[HSE] Ca3Ir2Ge4 (010) (space group C2/m), 8.6 Å thick layer: calculated bandgap = 0.00 eV
[LAK] cinnabar (HgS) (space group P3221), Cr substituting for Hg, 1 in 12: net spin magnetic moment per cell = 4 μB, max. atomic spin moment ms = 3.669 μB
[HSE] Zr6Pb2O (space group P4/mnc), neutral O interstitial, 36-atom cell, from the pure elements (remark: doubtful: it includes the strain energy of another functional's geometry): formation energy = -2.76 eV
[EAM (force field)] PtNi3Al6 (space group P3m1): stiffness matrix element C44 = 16.26 GPa, Poisson's ratio νH in the Hill approximation = 0.433, longitudinal sound speed in the polycrystalline material = 4.158 km s⁻¹, vt (polycrystal) = 1.425 km s⁻¹, θD from elastic constants = 192.2 K
[HISS] Fe3Ni (0001) (space group R-3m), 4.0 Å thick layer (remark: doubtful: it includes the strain energy of another functional's geometry): surface energy γ = 1.98 J m⁻²
[PET-OMat-S (machine-learned potential)] YPdZn (space group P31m), Hf incorporated on the Y sublattice, on 1 of 9 sublattice sites: ΔE_sub = 0.80 eV
[LDA] LiMgN (space group F-43m), neutral N vacancy, 48-atom cell, from the pure elements (remark: doubtful: it includes the strain energy of another functional's geometry): formation energy = 4.96 eV
[GGA-PBEsol] SrNbIr2Al (space group I-4m2), W incorporated on the Nb sublattice, on 1 of 5 sublattice sites: ΔE_sub = 0.92 eV
[r²SCAN] ScIn3GaN5 (space group R3m), neutral N vacancy (next to 1 Ga and 3 In), supercell size: 30 atoms (remark: doubtful): net spin magnetic moment per cell = 0.125 μB, max. atomic spin moment ms = 0.014 μB
[r²SCAN] Al2GaPAs2 (space group Imm2): volume = 22.0 Å³/atom
[r²SCAN0] two-layer pseudowollastonite (monocalcium silicate) (space group C2/c), Nb incorporated on the Si sublattice (site 1 of 2), on 1 of 6 sublattice sites (remark: doubtful: differences from other cells or methods may come from unequal k-meshes, smearings or other settings): max. atomic spin moment ms = 0.768 μB
[HSE12s] NbW3Se5Te3 (space group P3m1), N incorporated on the Se sublattice (site 3 of 5), on 1 of 15 sublattice sites: D(E) averaged from about 0.4 eV below to about 0.4 eV above EF = 0.285 states/eV per atom
[r²SCAN] Y2Hf2N3 (001) (space group C2/m), 10.9 Å thick layer: surface energy γ = 1.80 J m⁻²
[GGA-PBEsol] Fe5Co3B8 (space group Pm), neutral B vacancy (site 7 of 8), supercell size: 32 atoms: max. displacement of host atoms = 0.058 Å
[LDA] NaTaN2 (110) (space group I-42d), 15.0 Å thick layer: IP = 4.17 eV
[r²SCAN] CaPdAuGa2 (space group P4/nmm), (100) surface, 6.3 Å film (remark: doubtful): D(E) averaged from about 0.2 eV below to about 0.2 eV above EF = 0.426 states/eV per atom